Calculated properties

Nb2VS3Se3 [P3m1], constrained to the TaNb2S3Se3 lattice / r2SCAN-L / net magnetization 0.13 Bohr magnetons per atom
Pt2VS4Te2 [C2/m] / rev-vdW-DF2 / net magnetization 0.14 Bohr magnetons per atom